First-principles data

formula; space group; method; result
Rb2Co3S4; Ibam, no. 72; r2SCAN; "G-modulus 18.8 GPa; Young modulus 47.7 GPa; ν 0.26; D_calc 3.85 g/cm^3; bulk modulus under hydrostatic loading 33.6 GPa; elastic anisotropy (universal index) 0.11"
Sc2CoCuC; P4/mmm, no. 123; r2SCAN; cell volume per atom 14.6 A^3/atom
Pt8Cu2Al; C2/m; r2SCAN; E_f -0.32 eV atom⁻¹
C16H18ClNO2S; P-1, no. 2; r2SCAN+rVV10; "n(C 2p) per atom summed over filled states 2.8; carbon 2p band centre (filled states only, valence band top at zero) -4.70 eV; n(H 1s) per atom summed over filled states 0.7; hydrogen 1s band centre (filled states only, valence band top at zero) -5.54 eV; n(O 2p) per atom summed over filled states 4.7; oxygen 2p band centre (filled states only, valence band top at zero) -2.97 eV"
Nb4GaC2S; P-6m2; r2SCAN; N(EF) 0.33 per eV per atom
C8H8O3S; P21/c; r2SCAN+rVV10; conduction-band effective mass 7.00 m0
Ca2IClF2; P4mm, no. 99; r2SCAN+rVV10; E_f -3.32 eV atom⁻¹
K2ZrTe3; P21/c, no. 14; r2SCAN+rVV10; "average volume of potassium atoms by Bader partitioning 23.2 Å³; average volume of zirconium atoms by Bader partitioning 15.3 Å³; average volume of tellurium atoms by Bader partitioning 50.6 Å³"